Computed values

[RPBE] Ni at the Σ5 (210)/[001] symmetric tilt GB in body-centred cubic Mo, A = 0.89 nm² per solute (remark: the same calculation in r2SCAN missed its lab check): minimum segregation energy over all sites, relative to a substitutional site in bulk Mo (negative if bound) = -1.37 eV